formula & space group & case & method & remark & defect formation energy [eV] \\
\hline
La$_2$Pd$_6$Zn & P-3m1 & neutral vacant Pd site (VPd), 27 atoms per supercell, pure elements as reference & PET-MAD-S 1.6 (machine-learned potential) & - & 1.41 \\
CaRh$_2$Ge$_2$ & I4/mmm & neutral Ge self-interstitial (Ge$_{\mathrm{i}}$), 25 atoms per supercell, pure elements as reference & r²SCAN+SOC & doubtful: it includes the strain energy of another functional's geometry & 3.82 \\
W$_3$CrCN$_3$ & P3m1 & neutral H at an interstitial site (H$_{\mathrm{i}}$), 32 atoms per supercell, pure elements as reference & PET-OMat-S (machine-learned potential) & - & 0.99 \\
ScNi$_6$P$_4$ & P-6m2 & neutral C at an interstitial site (C$_{\mathrm{i}}$), 33 atoms per supercell, pure elements as reference & HSE & doubtful: it includes the strain energy of another functional's geometry & 2.28 \\
In$_5$Ga$_3$TeSe$_7$ & Pm & neutral Se antisite on the Ga site (SeGa) (site 3 of 3), 32 atoms per supercell, pure elements as reference & rVV10 & - & 1.96 \\
TaNb$_2$MoSe$_8$ & Pmm2 & neutral vacant Se site (VSe) (site 3 of 4), 24 atoms per supercell, pure elements as reference & PET-MAD-S 1.6 (machine-learned potential) & doubtful: it includes the strain energy of another functional's geometry & 2.61 \\
MgRh$_4$Ge$_6$ & I-42m & neutral vacant Rh site (VRh), 33 atoms per supercell, pure elements as reference & HSE & doubtful: it includes the strain energy of another functional's geometry & 3.33 \\
Ba$_3$HfTi$_2$O$_9$ & P-3m1 & neutral vacant Ti site (VTi), 30 atoms per supercell, pure elements as reference & GGA-PBEsol & - & 15.56 \\
Ga$_3$Al$_3$As$_4$Sb$_2$ & P3m1 & neutral As antisite on the Sb site (AsSb) (next to 3 Al and 1 Ga), 48 atoms per supercell, pure elements as reference & BEEF-vdW & doubtful: it includes the strain energy of another functional's geometry & -0.97 \\
CaYPd$_6$ & P4/mmm & neutral vacant Pd site (VPd) (next to 2 Ca, 8 Pd and 2 Y), 32 atoms per supercell, pure elements as reference & PET-OMAD-S (machine-learned potential) & - & 1.22 \\
orthorhombic ordered Ta$_{0.5}$Nb$_{0.5}$CuAl & #38 & neutral Al-on-Cu antisite (site 2 of 3), 36-atom cell, chemical potentials of the pure elements & r²SCAN+D3(BJ)+SOC & - & -0.08 \\
Cs$_5$KBi$_2$ & P-6m2 & neutral K antisite on the Cs site (KCs) (next to 3 Bi and 6 Cs), 32 atoms per supercell, pure elements as reference & GGA-PBEsol & - & -0.11 \\
In$_6$N$_3$PAs$_2$ & Cm & neutral vacant In site (VIn) (site 6 of 6), 36 atoms per supercell, pure elements as reference & LDA & doubtful: it includes the strain energy of another functional's geometry & 2.68 \\
In$_3$Ga$_5$As$_8$ & Fmm2 & neutral vacant As site (VAs) (next to 4 Ga), 32 atoms per supercell, pure elements as reference & HSE & doubtful: it includes the strain energy of another functional's geometry & 3.65 \\
AgInGa$_2$ & P4/mmm & neutral In antisite on the Ag site (InAg), 32 atoms per supercell, pure elements as reference & r²SCAN+D3(BJ) & - & 0.08 \\
Sc$_5$ZrP$_6$ & C2/m & neutral Sc antisite on the P site (ScP) (site 2 of 2), 36 atoms per supercell, pure elements as reference & LDA & doubtful: it includes the strain energy of another functional's geometry & 4.78 \\